DFT results

formula  space group  system  method  theoretical smallest direct gap [eV]
ottemannite Sn2S3  Pnma  -1.5% biaxial strain in the (001) plane  DD-RSH-CAM+SOC  1.485